Computed values

1. surface-hydroxylated anatase TiO₂(001) (4.7 OH_t/nm²), surface Ti atom (bonded to 5 O, and to S of the adsorbate; 1.6 Å below the adsorbate-free surface's top heavy atom) beside intact adsorbed MeSH, areal coverage of 0.78 per square nanometer: r2SCAN ΔSCF on r2SCAN+rVV10 geometries (remark: its lab check passed, but had no case like this; the real surface's full reconstruction is left out; less sure for a transition metal in a compound) Ti 2p3/2 BE shift from the substrate signal -0.20 eV, ΔBE_initial(Ti 2p3/2) vs. substrate peak -0.27 eV, screening component of the substrate-referenced titanium 2p3/2 binding-energy shift 0.07 eV